Simulation summary

[harmonic transition-state theory on RPBE//rev-vdW-DF2] reaction HCOOH* → HCO* + OH* on Ru(10-15) precovered with 2.4 Me-amd per nm², 1.69 nm² cell, Me-amd: N,N'-dimethylacetamidinate (remark: the reactant is unbound in this method, so this means little): lg(k_fwd/s⁻¹) at 200 °C = 4.7, lg(k_fwd/s⁻¹) at 300 °C = 6.0, lg(k_fwd/s⁻¹) at 400 °C = 6.9
[harmonic transition-state theory on RPBE//rev-vdW-DF2] reaction SiHCl3* → SiHCl2* + Cl* on Si-terminated IrSi(011) (axes b < a < c) precovered with 7.6 Cl per nm², surface cell area 1.57 nm² (remark: the layer rearranges into a higher form than its reference, and a lower one may exist; may be too fast, as any rise to the separated fragments isn't counted; the reactant is unbound in this method, so this means little): lg(k_fwd/s⁻¹) at 200 °C = -23.1, lg(k_fwd/s⁻¹) at 300 °C = -17.1, lg(k_fwd/s⁻¹) at 400 °C = -12.8
[harmonic transition-state theory on optB88-vdW//rev-vdW-DF2] reaction ScI3* + SiH3* → ScI2* + SiH3I* on Sc/Si-terminated ScSi(010) (axes c < a < b) (remark: the same calculation in rev-vdW-DF2 missed its lab check on barriers; the barrier may be too low, as DFT didn't follow the whole path; the path's real top is probably higher; only an estimate, as no saddle converged): base-10 logarithm of the per-site forward rate constant in s⁻¹ at 200 °C and unit coverages = -4.6, base-10 logarithm of the per-site forward rate constant in s⁻¹ at 300 °C and unit coverages = -1.5, base-10 logarithm of the per-site forward rate constant in s⁻¹ at 400 °C and unit coverages = 0.8
[harmonic transition-state theory on r2SCAN+rVV10//rev-vdW-DF2] reaction Hf(CH3O)(MeCp)2(CH3)(NH)* + H* → Hf(CH3O)(MeCp)2(NH)* + CH4* on Hf/N-terminated HfN(100) (remark: the same calculation in rev-vdW-DF2 missed its lab check on barriers; a much lower path may exist): base-10 logarithm of the per-site forward rate constant in s⁻¹ at 200 °C and unit coverages = -12.9, base-10 logarithm of the per-site forward rate constant in s⁻¹ at 300 °C and unit coverages = -8.3, base-10 logarithm of the per-site forward rate constant in s⁻¹ at 400 °C and unit coverages = -5.0, log10 of the backward rate constant in site⁻¹ s⁻¹ at 300 °C and unit coverages = -14.4
[harmonic transition-state theory on optB88-vdW//rev-vdW-DF2] reaction Ti(CH3CH(CH3)O)4* → Ti(CH3CH(CH3)O)3* + CH3CH(CH3)O* on Si-terminated C54-TiSi2(111) (remark: the same calculation in rev-vdW-DF2 missed its lab check on barriers): lg(k_fwd/s⁻¹) at 200 °C = -2.6, lg(k_fwd/s⁻¹) at 300 °C = 0.0, lg(k_fwd/s⁻¹) at 400 °C = 1.9
[harmonic transition-state theory on rev-vdW-DF2] reaction Ir(C2H4)2(Cp)* → Ir(cyclo[CCHCHCHCH])(C2H4)2* + H* on Ir(111) precovered with 3.7 NH per nm², surface cell area 1.61 nm² (remark: this method missed its lab check on clean surfaces' barriers; the layer has a lower arrangement that the search missed; the layer rearranges into a lower form than its reference; the search may have missed a lower arrangement of the layer; may be too fast, as any rise to the separated fragments isn't counted): lg(k_fwd/s⁻¹) at 200 °C = 10.4, lg(k_fwd/s⁻¹) at 300 °C = 10.7, lg(k_fwd/s⁻¹) at 400 °C = 11.0
[harmonic transition-state theory on optB88-vdW//rev-vdW-DF2] Al(CH₃CH(CH₂)CH₃)Br_ads → AlBr_ads + CH₃CH(CH₂)CH₃_ads on Al-terminated D023-ZrAl₃(110) (remark: the same calculation in rev-vdW-DF2 missed its lab check on barriers): lg(k_fwd/s⁻¹) at 200 °C = 7.1, lg(k_fwd/s⁻¹) at 300 °C = 8.0, lg(k_fwd/s⁻¹) at 400 °C = 8.7, log10 of the backward rate constant in site⁻¹ s⁻¹ at 300 °C and unit coverages = 11.6
[harmonic transition-state theory on optB88-vdW//rev-vdW-DF2] reaction Mo(CH2CHCH2)Cp(CO)2* + O* → Mo(CH2CHCH2)(CO)2* + cyclo[CH(O)CHCHCHCH]* on Mo(321) (remark: the same calculation in rev-vdW-DF2 missed its lab check on barriers; an adsorbate's ring lies on the surface, and has nearly left its metal; the barrier may be far too high, as the path may not begin at the reactant's lowest pose; only an estimate, as no saddle converged): base-10 logarithm of the per-site forward rate constant in s⁻¹ at 200 °C and unit coverages = -12.8, base-10 logarithm of the per-site forward rate constant in s⁻¹ at 300 °C and unit coverages = -8.4, base-10 logarithm of the per-site forward rate constant in s⁻¹ at 400 °C and unit coverages = -5.2
[harmonic transition-state theory on rev-vdW-DF2] the reaction AlH3(N(CH3)3)* → AlH2(N(CH3)3)* + H* on Al/Ni-terminated NiAl(110) precovered with 0.6 iPr-amd per nm², 1.64 nm² cell, iPr-amd: N,N'-diisopropylacetamidinate (remark: this method missed its lab check on clean surfaces' barriers; may be too fast, as any rise to the separated fragments isn't counted): lg(k_fwd/s⁻¹) at 200 °C = 12.6, lg(k_fwd/s⁻¹) at 300 °C = 12.7, lg(k_fwd/s⁻¹) at 400 °C = 12.8, log10 of the reactive uptake coefficient at 300 °C, excluding site blocking by the layer = 0.0
[harmonic transition-state theory on optB88-vdW//rev-vdW-DF2] reaction AlCl3* → AlCl2* + Cl* on Al-terminated θ-CuAl2(001) precovered with 2.2 dmap per nm², 1.83 nm² cell, dmap: 1-dimethylamino-2-propoxide (remark: the same calculation in rev-vdW-DF2 missed its lab check on clean surfaces' barriers; the surface itself rearranges; the layer rearranges into a higher form than its reference, and a lower one may exist; may be too fast, as any rise to the separated fragments isn't counted): lg(k_fwd/s⁻¹) at 200 °C = 6.5, lg(k_fwd/s⁻¹) at 300 °C = 7.6, lg(k_fwd/s⁻¹) at 400 °C = 8.3
[harmonic transition-state theory on rev-vdW-DF2] dissociation of adsorbed SiH₂Cl₂ into adsorbed SiHCl₂ and H on the Ni-covered, Si-terminated NiSi₂(111) surface (15.6 Ni nm⁻²), surface cell area 1.15 nm² (remark: this method missed its lab check on clean surfaces' barriers; an adsorbed state may be short-lived; it may split as it lands): lg(k_fwd/s⁻¹) at 200 °C = 12.0, lg(k_fwd/s⁻¹) at 300 °C = 12.3, lg(k_fwd/s⁻¹) at 400 °C = 12.5
[harmonic transition-state theory on r2SCAN+rVV10//rev-vdW-DF2] the reaction Si3H8* → SiH3SiH2* + SiH3* on Si-terminated PtSi(011) (axes b < a < c) precovered with 3.8 CH3 per nm², 1.58 nm² cell (remark: the same calculation in rev-vdW-DF2 missed its lab check on clean surfaces' barriers): lg(k_fwd/s⁻¹) at 200 °C = 6.3, lg(k_fwd/s⁻¹) at 300 °C = 7.3, lg(k_fwd/s⁻¹) at 400 °C = 7.9, log10 of the backward rate constant in site⁻¹ s⁻¹ at 300 °C and unit coverages = -7.3, log10 of the reactive uptake coefficient at 300 °C, excluding site blocking by the layer = -4.7
[harmonic transition-state theory on RPBE//rev-vdW-DF2] elementary step Si₂Cl₆* → 2 SiCl₃* on a CoSi(100) slab exposing both Co and Si and precovered with 3.4 CO/nm², surface cell area 1.17 nm² (remark: only an estimate, as no saddle converged; may be too fast, as any rise to the separated fragments isn't counted; the reactant is unbound in this method, so this means little): lg(k_fwd/s⁻¹) at 200 °C = 1.0, lg(k_fwd/s⁻¹) at 300 °C = 3.1, lg(k_fwd/s⁻¹) at 400 °C = 4.5
[harmonic transition-state theory on rev-vdW-DF2] elementary step COOH* → CO* + OH* on Ti₅Si₃(0001) with mixed Si/Ti termination (remark: this method missed its lab check on barriers; the program warned about an electronic state): lg(k_fwd/s⁻¹) at 200 °C = 11.4, lg(k_fwd/s⁻¹) at 300 °C = 11.6, lg(k_fwd/s⁻¹) at 400 °C = 11.8, log10 of the backward rate constant in site⁻¹ s⁻¹ at 300 °C and unit coverages = -8.2
[harmonic transition-state theory on r2SCAN+rVV10//rev-vdW-DF2] reaction AlH(N(CH3)3)* → AlH* + N(CH3)3* on Al/Cu-terminated η2-CuAl(001) (axes b < c < a) (remark: the same calculation in rev-vdW-DF2 missed its lab check on barriers): lg(k_fwd/s⁻¹) at 200 °C = 4.1, lg(k_fwd/s⁻¹) at 300 °C = 5.7, lg(k_fwd/s⁻¹) at 400 °C = 6.9, log10 of the backward rate constant in site⁻¹ s⁻¹ at 300 °C and unit coverages = 5.3
[harmonic transition-state theory on r2SCAN+rVV10//rev-vdW-DF2] elementary step RhCl(CO)* + * → Rh(CO)* + Cl* on Rh(100) (remark: the same calculation in rev-vdW-DF2 missed its lab check on barriers): lg(k_fwd/s⁻¹) at 200 °C = 11.0, lg(k_fwd/s⁻¹) at 300 °C = 11.2, lg(k_fwd/s⁻¹) at 400 °C = 11.3, log10 of the backward rate constant in site⁻¹ s⁻¹ at 300 °C and unit coverages = 10.4
[harmonic transition-state theory on rev-vdW-DF2] reaction Mo(N(CH3)2)4* + H* → Mo(N(CH3)2)3* + HN(CH3)2* on Si-terminated tetragonal MoSi2(112) (remark: this method missed its lab check on barriers; the surface itself rearranges; the barrier may be far too high, as the path may not begin at the reactant's lowest pose; only an estimate, as no saddle converged; further bonds break past the saddle): base-10 logarithm of the per-site forward rate constant in s⁻¹ at 200 °C and unit coverages = -3.2, base-10 logarithm of the per-site forward rate constant in s⁻¹ at 300 °C and unit coverages = -0.1, base-10 logarithm of the per-site forward rate constant in s⁻¹ at 400 °C and unit coverages = 2.0, log10 of the backward rate constant in site⁻¹ s⁻¹ at 300 °C and unit coverages = -17.8
[harmonic transition-state theory on r2SCAN+rVV10//rev-vdW-DF2] reaction SiH3CH3* → CH3* + SiH3* on Ni-terminated δ-Ni2Si(100) (axes b < a < c) precovered with 13.4 Si per nm², surface cell area 1.05 nm² (remark: the same calculation in rev-vdW-DF2 missed its lab check on clean surfaces' barriers; the surface itself rearranges): lg(k_fwd/s⁻¹) at 200 °C = -2.0, lg(k_fwd/s⁻¹) at 300 °C = 0.3, lg(k_fwd/s⁻¹) at 400 °C = 2.0, log10 of the backward rate constant in site⁻¹ s⁻¹ at 300 °C and unit coverages = -15.1, common logarithm of the reaction probability per molecule striking the surface from the gas at 300 °C = -11.4
[harmonic transition-state theory on optB88-vdW//rev-vdW-DF2] the reaction Si3H8* + Cl* → SiH3SiH2SiH2* + HCl* on Si-terminated NbSi2(10-12) precovered with 9.1 Cl per nm², 1.53 nm² cell (remark: the same calculation in rev-vdW-DF2 missed its lab check on clean surfaces' barriers; the surface itself rearranges; an adsorbed state may be short-lived; it may split as it lands; the layer rearranges into a higher form than its reference, and a lower one may exist; the layer has a lower arrangement that the search missed; the barrier may be too high, as the path starts above the reactants' lowest state; the search may have missed a lower arrangement of the layer; may include a further rebuilding of the surface): base-10 logarithm of the per-site forward rate constant in s⁻¹ at 200 °C and unit coverages = -15.8, base-10 logarithm of the per-site forward rate constant in s⁻¹ at 300 °C and unit coverages = -11.0, base-10 logarithm of the per-site forward rate constant in s⁻¹ at 400 °C and unit coverages = -7.7
[harmonic transition-state theory on r2SCAN+rVV10//rev-vdW-DF2] the reaction Al(CH3CH(CH2)CH3)2* → Al(CH3CH(CH2)CH3)* + CH3CH(CH2)CH3* on Al/Ru-terminated RuAl(110) (remark: the same calculation in rev-vdW-DF2 missed its lab check on barriers; the slab's lower magnetic state isn't used): lg(k_fwd/s⁻¹) at 200 °C = 10.4, lg(k_fwd/s⁻¹) at 300 °C = 10.7, lg(k_fwd/s⁻¹) at 400 °C = 11.0, log10 of the backward rate constant in site⁻¹ s⁻¹ at 300 °C and unit coverages = 6.8
[harmonic transition-state theory on r2SCAN+rVV10//rev-vdW-DF2] the reaction MoBr4* + H* → MoBr3* + HBr* on Mo/N-terminated β-Mo2N(001) (remark: the same calculation in rev-vdW-DF2 missed its lab check on barriers; may include the slab's own magnetism; the program warned about an electronic state; close to its periodic image, so may depend on the cell's size; a much lower path may exist; the path's real top is probably higher; probably too high; only an estimate, as no saddle converged; a reactant or product has no intact minimum): base-10 logarithm of the per-site forward rate constant in s⁻¹ at 200 °C and unit coverages = -18.5, base-10 logarithm of the per-site forward rate constant in s⁻¹ at 300 °C and unit coverages = -12.6, base-10 logarithm of the per-site forward rate constant in s⁻¹ at 400 °C and unit coverages = -8.5
[harmonic transition-state theory on rev-vdW-DF2] reaction Ni(CH2CHCH)* → Ni* + CH2CHCH* on Ni/Si-terminated NiSi(010) (axes b < a < c) (remark: this method missed its lab check on barriers): lg(k_fwd/s⁻¹) at 200 °C = 4.5, lg(k_fwd/s⁻¹) at 300 °C = 6.0, lg(k_fwd/s⁻¹) at 400 °C = 7.0, log10 of the backward rate constant in site⁻¹ s⁻¹ at 300 °C and unit coverages = 5.3
[harmonic transition-state theory on r2SCAN+rVV10//rev-vdW-DF2] PtO(cod)* → Pt(cod)* + O* on the Pt(111) surface, cod: 1,5-cyclooctadiene (remark: the same calculation in rev-vdW-DF2 missed its lab check on barriers): lg(k_fwd/s⁻¹) at 200 °C = 11.5, lg(k_fwd/s⁻¹) at 300 °C = 11.7, lg(k_fwd/s⁻¹) at 400 °C = 11.8, log10 of the backward rate constant in site⁻¹ s⁻¹ at 300 °C and unit coverages = 6.2
[harmonic transition-state theory on rev-vdW-DF2] elementary step *WF₆ + *AlH₂ → *WF₅ + *AlH₂F on the W(110) surface (remark: this method missed its lab check on barriers; an adsorbed state has a lower form, perhaps behind a barrier; the path may rise further; only an estimate, as no saddle converged): base-10 logarithm of the per-site forward rate constant in s⁻¹ at 200 °C and unit coverages = 1.9, base-10 logarithm of the per-site forward rate constant in s⁻¹ at 300 °C and unit coverages = 3.7, base-10 logarithm of the per-site forward rate constant in s⁻¹ at 400 °C and unit coverages = 5.0
[harmonic transition-state theory on r2SCAN+rVV10//rev-vdW-DF2] the reaction SiH2Cl2* → SiHCl2* + H* on Si-terminated MnP-type RhSi(011) (axes b < a < c) precovered with 10.1 F per nm², 1.58 nm² cell (remark: the same calculation in rev-vdW-DF2 missed its lab check on clean surfaces' barriers; the surface itself rearranges; the layer rearranges into a lower form than its reference; the layer has a lower arrangement that the search missed; counts from the reactant's rearranged layer; may include a further rebuilding of the surface): lg(k_fwd/s⁻¹) at 200 °C = 11.6, lg(k_fwd/s⁻¹) at 300 °C = 11.6, lg(k_fwd/s⁻¹) at 400 °C = 11.6
[harmonic transition-state theory on rev-vdW-DF2] SiF₃N(CH₃)₂(a) → SiF₂N(CH₃)₂(a) + F(a) on CoSi₂(110)-Co/Si (remark: this method missed its lab check on barriers; the saddle is mainly another motion than the bond's breaking): lg(k_fwd/s⁻¹) at 200 °C = 6.1, lg(k_fwd/s⁻¹) at 300 °C = 7.1, lg(k_fwd/s⁻¹) at 400 °C = 7.9, log10 of the backward rate constant in site⁻¹ s⁻¹ at 300 °C and unit coverages = 2.5, common logarithm of the reaction probability per molecule striking the surface from the gas at 300 °C = -6.2
[harmonic transition-state theory on r2SCAN+rVV10//rev-vdW-DF2] reaction MoH2Cp2* → MoH2(Cp)* + (Cp)* on Si-terminated Mo5Si3(110) (remark: the same calculation in rev-vdW-DF2 missed its lab check on barriers; the saddle has no imaginary mode on a rigid slab; DFT didn't follow the whole path): lg(k_fwd/s⁻¹) at 200 °C = 10.2, lg(k_fwd/s⁻¹) at 300 °C = 10.8, lg(k_fwd/s⁻¹) at 400 °C = 11.2, log10 of the backward rate constant in site⁻¹ s⁻¹ at 300 °C and unit coverages = -3.0, common logarithm of the reaction probability per molecule striking the surface from the gas at 300 °C = 0.0
[harmonic transition-state theory on optB88-vdW//rev-vdW-DF2] reaction TaBr* → Ta* + Br* on Si-terminated TaSi₂(101̄2) precovered with 3.9 Cl per nm², surface cell area 1.53 nm² (remark: the same calculation in rev-vdW-DF2 missed its lab check on clean surfaces' barriers; the layer rearranges into a higher form than its reference, and a lower one may exist; only an estimate, as no saddle converged): lg(k_fwd/s⁻¹) at 200 °C = -7.5, lg(k_fwd/s⁻¹) at 300 °C = -4.1, lg(k_fwd/s⁻¹) at 400 °C = -1.7
[harmonic transition-state theory on optB88-vdW//rev-vdW-DF2] reaction cyclo[C(CH3)(Si)CHCHCHCH]* → (MeCp)* + Si* on Si-terminated HfSi(210) (axes b < c < a) (remark: the same calculation in rev-vdW-DF2 missed its lab check on barriers; the barrier may be too low, as DFT didn't follow the whole path): lg(k_fwd/s⁻¹) at 200 °C = 10.3, lg(k_fwd/s⁻¹) at 300 °C = 10.8, lg(k_fwd/s⁻¹) at 400 °C = 11.1, log10 of the backward rate constant in site⁻¹ s⁻¹ at 300 °C and unit coverages = 2.5
[harmonic transition-state theory on rev-vdW-DF2] reaction Ti(CH3)Cl3* → TiCl3* + CH3* on Al-terminated γ-TiAl(110) precovered with 8.8 Cl per nm², surface cell area 1.37 nm² (remark: this method missed its lab check on clean surfaces' barriers; the surface itself rearranges; the layer rearranges into a lower form than its reference; an adsorbed state may be short-lived; the layer has a lower arrangement that the search missed; counts from the reactant's rearranged layer; the top may be too high, as its layer is in a higher form than the reactant's; the search may have missed a lower arrangement of the layer; may include a further rebuilding of the surface; the layer is metastable; no saddle, and the path may rise further; may be too fast, as any rise to the separated fragments isn't counted): lg(k_fwd/s⁻¹) at 200 °C = -9.4, lg(k_fwd/s⁻¹) at 300 °C = -6.1, lg(k_fwd/s⁻¹) at 400 °C = -3.8